Relaxed structures from a DFT study of Mn on Ga's site at the Ga core of the Frank partial of vacancy type in GaAs (F-43m)

They can include metastable forms and reference structures, such as a clean host or a free molecule. Learned potentials proposed many of the starting structures, and made any amorphous part.

The defect in the dipole's cell (As308Ga307Mn, net moment 4 μB), relaxed in r2SCAN:
616
Lattice="21.3215 -21.2769 -1.8854 20.0624 21.2769 1.9412 0 0 16.0337" pbc="T T T"
As 23.967 -11.878 0.05
Ga 26.287 -11.046 0.028
As 26.292 -8.589 0.033
Ga 28.539 -7.617 0.005
As 33.068 -7.46 0.031
Ga 7.866 -6.632 0.044
As 28.512 -5.208 0.019
Ga 24.014 -4.557 0.046
As 7.918 -4.163 0.032
Ga 30.554 -3.876 0.035
As 35.274 -3.736 0.048
Ga 10.282 -3.611 -0.031
Ga 3.35 -2.953 0.03
As 24.111 -2.127 0.047
Ga 29.531 -1.697 0.019
As 3.492 -0.468 0.042
As 37.693 -0.355 0.047
As 19.097 -18.344 0.09
Ga 21.485 -17.581 0.093
As 21.577 -15.119 0.072
Ga 23.936 -14.341 0.059
Ga 16.939 -14.103 0.076
As 16.997 -11.637 0.07
Ga 19.343 -10.952 0.065
Ga 12.428 -10.398 0.078
As 19.379 -8.502 0.063
As 12.448 -7.942 0.09
Ga 21.702 -7.761 0.053
Ga 14.817 -7.386 0.059
Ga 35.271 -6.264 0.05
As 21.712 -5.316 0.056
As 14.855 -4.954 0.061
Ga 17.203 -4.325 0.067
Ga 37.632 -2.852 0.054
As 17.263 -1.906 0.088
Ga 19.581 -1.171 0.066
Ga 26.372 -1.239 0.061
Ga 12.712 -0.593 0.094
As 26.352 1.124 0.147
Ga 14.975 2.117 0.214
As 12.618 1.739 0.865
Ga 9.473 7.563 1.786
As 7.358 6.18 1.938
As 14.096 7.652 1.922
As 9.533 10.021 1.875
As 16.308 11.024 1.949
Ga 11.685 11.328 1.911
Ga 27.457 -14.295 2.034
As 27.473 -11.794 2.039
Ga 29.687 -10.631 2.013
As 29.761 -8.168 2.029
Ga 25.153 -7.777 2.042
Ga 31.891 -6.791 2.039
As 25.157 -5.328 2.046
Ga 27.419 -4.41 2.036
As 31.885 -4.28 2.039
As 4.503 -3.828 2.033
Ga 6.894 -3.161 2.034
Ga 34.046 -2.937 2.045
As 27.747 -1.985 2.05
As 7.171 -0.648 2.023
As 34.039 -0.306 2.033
Ga 4.809 0.319 2.021
Ga 38.938 0.454 2.049
Ga 31.838 0.998 2.016
As 4.967 2.819 2.01
As 32.142 3.478 2.018
Ga 7.376 3.605 2.018
Ga 34.529 4.03 2.021
As 25.294 4.374 2.027
As 18.55 4.524 2.04
Ga 27.637 4.937 2.02
Ga 20.839 5.302 2.02
As 34.643 6.518 2.013
As 27.719 7.371 2.005
As 20.85 7.743 1.991
Ga 30.097 7.871 2.008
Ga 23.16 8.492 1.997
Ga 16.341 8.582 1.961
As 30.122 10.329 1.999
As 23.186 10.935 1.983
Ga 25.525 11.616 1.991
Ga 18.613 11.866 1.963
As 25.562 14.063 1.979
As 18.635 14.323 1.954
Ga 20.974 15.108 1.965
As 21.041 17.568 1.958
As 22.673 -18.407 2.102
Ga 17.927 -17.492 2.093
As 25.114 -15.15 2.067
As 18.055 -15.013 2.08
Ga 20.417 -14.28 2.077
As 20.476 -11.817 2.068
As 13.544 -11.333 2.071
Ga 22.813 -11.05 2.057
Ga 15.897 -10.715 2.074
As 22.842 -8.593 2.054
As 15.923 -8.265 2.075
As 8.96 -7.559 2.055
Ga 18.271 -7.623 2.068
Ga 11.31 -6.957 2.064
As 18.299 -5.187 2.073
As 11.328 -4.473 2.07
Ga 20.613 -4.456 2.061
Ga 13.739 -4.111 2.067
As 20.697 -2.02 2.064
As 13.718 -1.716 2.074
Ga 23.004 -1.252 2.051
Ga 16.096 -1.074 2.079
As 22.986 1.177 2.064
As 16.281 1.317 2.085
Ga 25.279 1.971 2.113
Ga 18.553 2.094 2.05
Ga 14.002 5.258 2.124
As 11.577 4.742 2.533
As 12.76 1.499 3.382
As 10.852 6.877 3.66
Ga 12.9 8.273 3.905
As 12.893 10.706 3.922
As 15.146 14.247 3.942
As 17.498 17.599 3.947
As 19.959 20.878 3.947
Ga 26.275 -11.049 4.045
As 26.284 -8.59 4.048
As 12.448 -7.933 4.045
Ga 28.519 -7.599 4.03
As 33.075 -7.477 4.039
As 28.51 -5.202 4.044
Ga 30.56 -3.887 4.047
As 35.276 -3.738 4.046
Ga 3.35 -2.955 4.028
Ga 29.544 -1.708 4.025
Ga 26.374 -1.24 4.045
As 3.495 -0.472 4
Ga 1.153 0.397 3.996
As 30.527 0.494 4.039
Ga 35.341 0.515 4.032
Ga 15.058 2.112 4.022
As 8.559 2.614 4.045
As 35.605 3.047 4.03
Ga 3.745 3.65 3.996
As 28.73 4.122 4.04
As 21.917 4.455 4.039
Ga 31.116 4.484 4.037
Ga 24.221 5.205 4.046
Ga 17.44 5.346 4.043
As 31.206 6.942 4.017
Ga 33.569 7.484 4.02
As 24.268 7.634 4.003
As 17.442 7.779 3.985
Ga 26.608 8.285 3.989
Ga 19.738 8.587 3.995
As 26.64 10.719 3.987
As 19.748 11.036 3.974
Ga 29.014 11.258 4
Ga 15.131 11.768 3.951
Ga 22.072 11.805 3.983
As 22.117 14.261 3.973
Ga 24.471 14.976 3.984
Ga 17.464 15.129 3.956
Ga 19.866 18.401 3.957
As 19.097 -18.344 4.101
Ga 21.486 -17.585 4.106
As 21.575 -15.122 4.085
Ga 23.932 -14.346 4.075
Ga 16.938 -14.107 4.082
As 23.959 -11.882 4.063
As 16.998 -11.642 4.075
Ga 19.344 -10.952 4.072
Ga 12.434 -10.388 4.06
As 19.381 -8.502 4.07
Ga 21.704 -7.76 4.06
Ga 14.813 -7.368 4.085
Ga 7.858 -6.629 4.059
Ga 35.273 -6.267 4.056
As 21.716 -5.315 4.062
As 14.841 -4.932 4.095
Ga 24.018 -4.552 4.05
Ga 17.192 -4.325 4.077
As 7.902 -4.157 4.063
Ga 37.632 -2.851 4.061
As 24.109 -2.118 4.056
As 17.252 -1.907 4.067
Ga 19.566 -1.168 4.057
Ga 12.716 -0.784 4.134
As 37.694 -0.354 4.05
Ga 8.248 0.114 4.147
As 26.405 1.141 4.077
As 19.56 1.263 4.095
Ga 21.853 2.021 4.057
As 15.179 4.504 4.085
Ga 10.271 -3.635 4.177
Ga 11.037 3.091 4.249
As 10.357 -1.216 4.816
Ga 28.62 1.835 4.801
Ga 9.56 7.318 5.785
As 9.6 9.866 5.829
As 7.347 6.142 5.9
As 13.997 7.519 5.938
Ga 11.686 11.303 5.924
Ga 27.492 -14.318 6.047
As 27.488 -11.814 6.036
Ga 29.719 -10.683 5.957
As 29.78 -8.207 6.003
Ga 31.896 -6.796 6.037
Ga 27.414 -4.392 6.046
As 31.897 -4.285 6.045
As 4.467 -3.843 6.041
As 27.749 -1.964 6.045
As 34.117 -0.34 6.048
Ga 4.662 0.339 6.03
Ga 31.929 0.873 6.039
Ga 25.216 1.911 6.038
As 4.95 2.82 5.999
As 32.145 3.414 6.029
Ga 7.376 3.596 6.016
Ga 34.517 4.022 6.034
As 25.338 4.343 6.028
Ga 27.666 5.064 6.024
Ga 20.811 5.296 6.042
As 34.643 6.511 6.026
As 27.706 7.462 6.012
As 20.857 7.739 5.998
Ga 30.101 7.888 6.015
Ga 16.253 8.512 5.98
Ga 23.166 8.493 6.003
As 30.129 10.342 6.007
As 23.186 10.933 5.989
As 16.283 10.977 5.962
Ga 25.53 11.594 5.996
Ga 18.591 11.843 5.975
As 25.561 14.047 5.99
As 18.624 14.307 5.963
Ga 20.965 15.101 5.972
As 21.038 17.563 5.962
As 22.685 -18.407 6.114
Ga 17.925 -17.491 6.103
As 25.133 -15.152 6.075
As 18.052 -15.011 6.09
Ga 20.413 -14.279 6.086
As 20.473 -11.816 6.077
As 13.534 -11.312 6.077
Ga 22.809 -11.047 6.067
Ga 15.895 -10.728 6.079
As 22.84 -8.59 6.064
As 15.924 -8.284 6.076
Ga 25.15 -7.77 6.052
As 8.972 -7.567 6.061
Ga 18.268 -7.628 6.075
Ga 11.358 -7.087 6.077
As 25.155 -5.32 6.054
As 18.294 -5.194 6.077
As 11.412 -4.659 6.084
Ga 20.608 -4.462 6.066
Ga 13.748 -4.009 6.101
Ga 6.836 -3.162 6.064
Ga 34.069 -2.957 6.054
As 20.666 -2.028 6.068
As 13.861 -1.565 6.143
Ga 22.977 -1.262 6.055
Ga 16.211 -1.033 6.088
As 6.923 -0.633 6.083
Ga 38.944 0.452 6.059
As 22.94 1.165 6.051
As 16.06 1.368 6.135
Ga 18.387 2.111 6.081
As 18.512 4.536 6.07
Ga 13.905 5.07 6.074
As 12.117 3.424 6.383
As 10.388 -1.179 7.343
Ga 28.62 1.836 7.27
As 10.706 6.853 7.843
Ga 12.832 8.194 7.936
As 12.874 10.656 7.935
Ga 26.287 -11.049 8.044
As 26.294 -8.593 8.048
Ga 28.544 -7.632 8.02
As 28.524 -5.225 8.031
As 7.917 -4.163 8.048
Ga 30.562 -3.89 8.045
Ga 10.282 -3.61 7.985
Ga 3.35 -2.952 8.047
Ga 29.546 -1.711 8.045
Ga 26.371 -1.234 8.038
Ga 8.334 0.209 7.963
Ga 1.151 0.398 8.035
As 30.526 0.494 8.037
As 26.406 1.146 8
As 8.587 2.821 8.045
As 35.605 3.044 8.04
Ga 3.765 3.65 8.005
As 28.73 4.129 8.014
As 21.925 4.452 8.039
Ga 31.117 4.485 8.018
Ga 24.226 5.204 8.011
As 31.205 6.944 8.018
Ga 33.565 7.498 8.023
As 24.266 7.633 8.01
As 17.451 7.779 7.983
Ga 26.606 8.281 8.031
Ga 19.744 8.584 7.994
As 26.636 10.715 8.011
As 19.749 11.033 7.981
Ga 29.008 11.254 8.009
Ga 15.109 11.753 7.957
Ga 22.071 11.801 7.99
As 15.139 14.241 7.951
As 22.108 14.255 7.98
Ga 24.458 14.966 7.986
Ga 17.459 15.127 7.963
As 17.498 17.6 7.955
Ga 19.871 18.404 7.965
As 19.982 20.882 7.956
As 19.097 -18.344 8.108
Ga 21.485 -17.581 8.11
As 21.577 -15.119 8.089
Ga 23.936 -14.342 8.076
Ga 16.938 -14.102 8.094
As 23.967 -11.88 8.066
As 16.997 -11.637 8.087
Ga 19.343 -10.951 8.082
Ga 12.427 -10.399 8.094
As 19.379 -8.501 8.079
As 12.446 -7.944 8.106
Ga 21.702 -7.758 8.069
As 33.07 -7.464 8.051
Ga 14.815 -7.388 8.076
Ga 7.865 -6.632 8.059
Ga 35.271 -6.266 8.069
As 21.712 -5.313 8.069
As 14.85 -4.957 8.078
Ga 24.014 -4.55 8.057
Ga 17.196 -4.328 8.083
As 35.276 -3.737 8.069
Ga 37.632 -2.852 8.073
As 24.108 -2.115 8.054
As 17.253 -1.91 8.106
Ga 19.567 -1.174 8.085
Ga 12.712 -0.591 8.114
As 3.49 -0.468 8.059
As 37.695 -0.355 8.068
Ga 35.342 0.513 8.065
As 19.566 1.257 8.052
Ga 21.857 2.018 8.05
As 15.121 4.52 8.119
Ga 17.397 5.348 8.082
Ga 14.976 2.117 8.242
Ga 10.736 4.347 8.157
As 12.62 1.739 8.897
Ga 9.474 7.559 9.804
As 14.095 7.651 9.941
As 9.534 10.017 9.894
Ga 11.686 11.325 9.93
Ga 29.686 -10.63 10.032
As 29.76 -8.167 10.05
Ga 27.42 -4.41 10.032
As 4.504 -3.829 10.049
As 27.748 -1.986 10.024
As 7.172 -0.649 10.04
Ga 4.809 0.319 10.037
As 22.988 1.176 10.043
Ga 25.281 1.97 9.966
As 4.967 2.819 10.027
As 32.142 3.478 10.04
Ga 7.376 3.604 10.034
Ga 34.529 4.03 10.042
As 25.294 4.373 10.033
Ga 27.637 4.936 10.035
Ga 20.84 5.302 10.049
As 7.358 6.179 9.955
As 34.643 6.518 10.029
As 27.719 7.37 10.02
As 20.85 7.743 10.011
Ga 30.096 7.871 10.023
Ga 23.16 8.492 10.011
Ga 16.34 8.582 9.98
As 30.122 10.328 10.015
As 23.186 10.935 9.997
As 16.307 11.024 9.967
Ga 25.525 11.616 10.003
Ga 18.612 11.867 9.981
As 25.562 14.063 9.993
As 18.634 14.323 9.972
Ga 20.974 15.109 9.983
As 21.04 17.568 9.975
As 22.674 -18.407 10.119
Ga 17.928 -17.492 10.111
As 25.115 -15.15 10.083
As 18.055 -15.013 10.098
Ga 20.417 -14.28 10.094
Ga 27.457 -14.295 10.051
As 20.476 -11.817 10.085
As 27.473 -11.794 10.057
As 13.542 -11.335 10.087
Ga 22.813 -11.05 10.073
Ga 15.895 -10.717 10.09
As 22.841 -8.593 10.069
As 15.922 -8.266 10.091
Ga 25.153 -7.777 10.054
As 8.961 -7.556 10.071
Ga 18.27 -7.624 10.084
Ga 11.311 -6.955 10.08
Ga 31.891 -6.79 10.057
As 25.157 -5.328 10.054
As 18.299 -5.187 10.087
As 11.329 -4.471 10.087
Ga 20.613 -4.456 10.075
As 31.885 -4.28 10.057
Ga 13.74 -4.11 10.085
Ga 6.894 -3.161 10.05
Ga 34.046 -2.938 10.065
As 20.697 -2.02 10.077
As 13.719 -1.716 10.094
Ga 23.005 -1.252 10.062
Ga 16.097 -1.073 10.101
As 34.039 -0.306 10.064
Ga 38.938 0.454 10.07
Ga 31.839 0.998 10.059
As 16.283 1.317 10.12
Ga 18.556 2.095 10.094
As 18.551 4.524 10.064
Ga 14.001 5.258 10.145
As 11.576 4.74 10.551
As 12.761 1.5 11.411
As 10.852 6.876 11.679
As 26.354 1.119 11.93
Ga 12.899 8.273 11.923
As 12.892 10.706 11.941
Ga 28.515 -7.585 12.046
Ga 3.351 -2.956 12.045
Ga 29.529 -1.695 12.049
Ga 26.376 -1.243 12.021
As 3.497 -0.473 12.017
Ga 1.155 0.397 12.013
As 35.606 3.046 12.049
Ga 3.745 3.65 12.012
As 31.199 6.938 12.033
Ga 33.566 7.48 12.035
As 24.272 7.638 12.012
As 17.443 7.779 12.004
Ga 26.608 8.296 12
Ga 19.74 8.587 12.016
As 26.642 10.728 12.001
As 19.749 11.036 11.992
Ga 29.016 11.261 12.016
Ga 15.13 11.769 11.969
Ga 22.074 11.803 12
As 15.146 14.248 11.961
As 22.118 14.26 11.989
Ga 24.472 14.976 11.999
Ga 17.464 15.129 11.974
As 17.498 17.599 11.966
Ga 19.866 18.401 11.975
As 19.959 20.878 11.966
As 19.099 -18.345 12.118
Ga 21.487 -17.585 12.123
As 21.575 -15.122 12.101
Ga 23.933 -14.345 12.091
Ga 16.937 -14.107 12.099
As 23.959 -11.881 12.08
As 16.997 -11.642 12.092
Ga 19.344 -10.953 12.089
Ga 26.275 -11.045 12.062
Ga 12.439 -10.382 12.076
As 26.283 -8.586 12.063
As 19.38 -8.503 12.086
As 12.452 -7.928 12.062
Ga 21.704 -7.762 12.076
As 33.073 -7.473 12.059
Ga 14.818 -7.365 12.102
Ga 7.859 -6.628 12.076
Ga 35.272 -6.266 12.074
As 21.716 -5.318 12.075
As 28.499 -5.185 12.057
As 14.847 -4.928 12.111
Ga 24.018 -4.559 12.061
Ga 17.2 -4.322 12.094
As 7.903 -4.156 12.08
Ga 30.552 -3.873 12.057
As 35.274 -3.737 12.067
Ga 37.631 -2.851 12.08
As 24.113 -2.128 12.063
As 17.264 -1.902 12.085
Ga 19.581 -1.165 12.076
As 37.692 -0.354 12.072
As 30.47 0.525 12.071
Ga 35.337 0.514 12.056
As 19.618 1.266 12.123
Ga 21.938 2.017 12.088
Ga 15.06 2.112 12.05
As 8.559 2.614 12.062
As 28.711 4.143 12.071
As 15.18 4.505 12.106
As 21.94 4.453 12.058
Ga 31.106 4.477 12.056
Ga 24.246 5.209 12.074
Ga 17.442 5.346 12.065
Ga 10.272 -3.635 12.193
Ga 12.717 -0.786 12.153
Ga 8.248 0.114 12.164
Ga 11.035 3.09 12.269
As 10.358 -1.217 12.833
Ga 28.504 1.85 12.797
Ga 9.559 7.322 13.802
As 9.598 9.87 13.849
As 7.347 6.143 13.917
Ga 11.685 11.306 13.942
Ga 29.716 -10.674 13.974
As 29.774 -8.196 14.02
Ga 4.663 0.339 14.047
As 4.95 2.821 14.016
As 32.142 3.418 14.046
Ga 7.376 3.598 14.034
As 25.343 4.328 14.043
Ga 27.645 5.114 14.041
As 34.64 6.511 14.043
As 13.997 7.521 13.956
As 27.713 7.502 14.028
As 20.864 7.734 14.015
Ga 30.11 7.898 14.032
Ga 16.253 8.514 13.997
Ga 23.174 8.489 14.02
As 30.135 10.351 14.024
As 23.188 10.93 14.006
As 16.283 10.978 13.979
Ga 25.531 11.596 14.013
Ga 18.592 11.844 13.992
As 25.562 14.048 14.007
As 18.625 14.307 13.98
Ga 20.967 15.1 13.989
As 21.039 17.562 13.979
As 22.686 -18.406 14.131
Ga 17.925 -17.491 14.118
As 25.133 -15.151 14.092
As 18.052 -15.011 14.106
Ga 20.413 -14.279 14.103
Ga 27.492 -14.315 14.064
As 20.473 -11.816 14.094
As 27.488 -11.809 14.053
As 13.533 -11.313 14.095
Ga 22.809 -11.047 14.084
Ga 15.895 -10.729 14.096
As 22.84 -8.589 14.081
As 15.926 -8.283 14.094
Ga 25.149 -7.769 14.069
As 8.975 -7.563 14.078
Ga 18.271 -7.628 14.092
Ga 11.361 -7.084 14.094
Ga 31.889 -6.786 14.055
As 25.151 -5.319 14.071
As 18.301 -5.191 14.094
As 11.416 -4.656 14.101
Ga 20.618 -4.462 14.083
Ga 27.403 -4.374 14.063
As 31.883 -4.273 14.062
Ga 13.753 -4.007 14.118
As 4.468 -3.844 14.058
Ga 6.836 -3.163 14.081
Ga 34.059 -2.953 14.071
As 20.683 -2.025 14.085
As 27.727 -1.94 14.062
Ga 23.004 -1.266 14.072
Ga 16.219 -1.033 14.105
As 6.924 -0.634 14.101
As 34.091 -0.334 14.065
Ga 38.947 0.452 14.076
Ga 31.893 0.886 14.056
As 23.086 1.157 14.071
Mn 25.43 1.872 14.055
Ga 18.42 2.108 14.097
Ga 34.517 4.023 14.051
As 18.523 4.535 14.087
Ga 13.905 5.073 14.091
Ga 20.826 5.289 14.059
As 13.867 -1.563 14.16
As 16.084 1.369 14.152
As 12.114 3.429 14.404
Ga 28.502 1.852 15.305
As 10.388 -1.181 15.359
As 10.705 6.859 15.859
Ga 8.335 0.21 15.98
As 30.466 0.525 16.038
Ga 3.766 3.651 16.021
As 28.711 4.149 16.016
Ga 31.107 4.478 16.032
Ga 24.25 5.206 16.015
As 31.2 6.94 16.035
Ga 33.562 7.495 16.041
As 24.27 7.636 16.034
As 17.453 7.779 15.997
Ga 12.832 8.197 15.952
Ga 19.747 8.584 16.007
As 12.875 10.659 15.951
As 26.638 10.724 16.031
As 19.75 11.032 15.997
Ga 29.011 11.259 16.027
Ga 15.11 11.755 15.973
Ga 22.073 11.799 16.006
As 15.14 14.242 15.968
As 22.109 14.253 15.997
Ga 24.459 14.965 16.004
Ga 17.46 15.127 15.98
As 17.499 17.6 15.972
Ga 19.873 18.404 15.981
As 19.984 20.881 15.973
Ga 1.153 0.399 16.051
Ga 35.338 0.512 16.075
As 19.621 1.26 16.059
Ga 21.937 2.014 16.053
As 8.586 2.822 16.062
As 35.606 3.043 16.054
As 15.123 4.52 16.133
As 21.947 4.451 16.054
Ga 17.399 5.349 16.094
Ga 26.606 8.293 16.053
Ga 10.732 4.355 16.176
